Simulation summary

crystal, symmetry, case, functional, result
SnAs₂Se₂Te₂, "I4̄m2, tetragonal", at the lattice parameters of SnSb₂Se₂Te₂, r2SCAN meta-GGA, avg. NN distance r_NN 2.850 angstrom; mean bond length between the As site and its 6 nearest neighbours 2.961 angstrom
GaZnTi₂, "P4/mmm, tetragonal", -, DFT (PBEsol), elastic Debye temperature θ_D 403.7 K
Ru₃Cu₅Ni₄, "P3m1, trigonal", -, MACE-MPA-0 (machine-learned potential), volume 12.3 Å^3/atom
Mo₁₄NbTa, "Cmmm, orthorhombic", -, r2SCAN meta-GGA, volume 16.0 Å^3/atom